Computed values

- trigonal ordered Sr₀.₅Ca₀.₅Si₂ (space group P3̄m1), substitutional Cd on the Ca site, sublattice concentration 1/4: r2SCAN-L DOS within ~0.4 eV of EF 0.203 states/eV per atom
- Heusler FeCo₂Ge (space group Fm3̄m), substitutional Ir on the Co site, sublattice concentration 1/16: GGA-PBEsol DOS within ~0.4 eV of EF 1.105 states/eV per atom, spin polarization near the Fermi level -66.61 %, total magnetic moment per cell 42.37 μ_B, largest on-site spin moment 2.786 μ_B
- orthorhombic ScMoB₂ (space group Amm2), neutral missing B atom (8-fold site), 28 atoms per supercell: GGA-PBEsol DOS within ~0.4 eV of EF 0.480 states/eV per atom
- Ti6Bi2As (space group P31m), neutral As-on-Bi antisite, 27-atom cell: HSE DOS within ~0.4 eV of EF 0.570 states/eV per atom
- PrZn3P3 (space group P63/mmc), Au substituting for Zn (3-fold site), 1 in 18: GGA-PBEsol DOS within ~0.4 eV of EF 0.873 states/eV per atom, spin polarization near the Fermi level 91.36 %, total magnetic moment per cell 11.73 μ_B, largest on-site spin moment 1.924 μ_B
- tetragonal Ti₂NiB₂ (space group P4/mbm): optB88-vdW DOS within ~0.4 eV of EF 0.624 states/eV per atom
- orthorhombic Sc₃PtC (space group Imma), neutral Pt-on-Sc antisite defect (15-fold site), 30 atoms per supercell: GGA-PBEsol DOS within ~0.4 eV of EF 0.699 states/eV per atom
- monoclinic K₂RuBr₆ (space group C2/m): GGA-PBEsol DOS within ~0.4 eV of EF 0.464 states/eV per atom, spin polarization near the Fermi level -73.25 %, largest on-site spin moment 1.325 μ_B